Calculated properties

Calculations on Ti diffusion via vacancies in hafnium (P63/mmc, hexagonal) (substitutional on the Hf site, paired with V_Hf) with r2SCAN meta-GGA yield a μ(Ti) in the lowest-energy state of 0 μB, a relaxation volume Ω_rel of the lowest-energy state of -13.1 Å³ and a shortest Ti–Hf interatomic distance in the most stable configuration of 3.07 Å.
With r2SCAN meta-GGA, we obtain for a Ti dopant on a Ta site (Ti_Ta) in Ta2AlC (P63/mmc, hexagonal) a μ(Ti) of 0 μB, an Ω_rel of -1.4 Å³ and a shortest Ti-C interatomic distance of 2.13 Å.